Simulation summary

[PET-OMAD-S (machine-learned potential)] CuGe₂As₃ (#44) (remark: without LO-TO splitting): highest zone-center phonon = 272 cm⁻¹
[MACE-MPA-0 (machine-learned potential)] HfBC (#187) (remark: doubtful: it relaxed to a cell whose proportions differ from the given one's by over 8%): energy of mixing from HfB2 and HfC2 in the P6/mmm structure = -2.891 meV/atom
[RS-DDH] AgLiSr₂Te₂F₂ (#115): theoretical band gap = 3.06 eV
[HSE06 hybrid DFT] CoFe₃Mn (010) surface (#8), thickness t = 7.9 Å (remark: doubtful: it includes the strain energy of another functional's geometry): surface energy = 2.06 J/m²
[r2SCAN meta-GGA] PbBAsO₅ (#144), neutral V(O) (site 2 of 5), periodic cell with 24 atoms (remark: doubtful: the result may have an error that comes from the set-up or the analysis): mean outward shift of the defect site's first shell of neighbours = 0.423 Å
[HSE06 hybrid DFT] Au5Ag3In6Sn2 (Pmm2), neutral Au-on-In antisite (site 4 of 4), 32-atom cell, from the pure elements (remark: doubtful: it includes the strain energy of another functional's geometry): formation energy = 0.64 eV
[r2SCAN meta-GGA] RuNb₃ (#123), Ti(Nb) (next to 8 Nb), 1-in-24 replacement: lattice constant a = 4.553 Å, lattice constant c = 3.212 Å, mean distance from the doped site to its 8 nearest neighbours = 2.790 Å, change in volume per atom = -0.327 %
[r2SCAN+D3(BJ)-ATM] ordered Hg₀.₅Zn₀.₅S (010) surface (#26), thickness t = 13.8 Å: ionization energy = 5.89 eV
[optB88-vdW] FeBaN₃ (#2), neutral V(N) (site 1 of 3), periodic cell with 30 atoms (remark: doubtful: the average over energy may be far from the value at the Fermi level itself, and can even change the other way): density of states within about 0.4 eV of the Fermi level = 0.298 states/eV per atom, spin polarisation near the Fermi level = -17.54 %
[r2SCAN meta-GGA] Zr3N2 (R3m), (11-20) surface, 9.6 Å film: work function = 3.24 eV
[DFT (PBEsol)] Cu4Al3GaSe2Te6 (P1): energy of mixing from Cu2Ga2SeTe3 and Cu2Al2SeTe3 in the Cm structure = -0.743 meV/atom
[r2SCAN+SOC] BiRhS₂ (#166), neutral Bi(S), periodic cell with 28 atoms (remark: doubtful): density of states within about 0.4 eV of the Fermi level = 0.333 states/eV per atom
[r2SCAN+rVV10] FePt5 (P-62m), Mn substituting for Fe, 1 in 6: substitution energy = -0.71 eV
[r2SCAN+SOC] La₂SbTe₃ (100) surface (#129), thickness t = 11.1 Å: work function = 4.68 eV
[MS-B86bl] In₃Y₂La (#123): density of states within about 0.4 eV of the Fermi level = 0.571 states/eV per atom
[HSE06 hybrid DFT] AlB2N3, O substituting for N in a sheet, 16.7% O: height between the outermost atoms = 0.939 Å, mean distance from the doped site to its 2 nearest neighbours = 1.466 Å, change in area per atom = -2.390 %